Calculated properties

- gaseous C2N2⁺, doublet, cation of: cyanogen: ωB97X-D3(BJ) q_Hirshfeld per N atom 0.19 e, q_Hirshfeld per C atom 0.31 e, Hirshfeld N_α − N_β for each N atom 0.44, Hirshfeld N_α − N_β for each C atom 0.06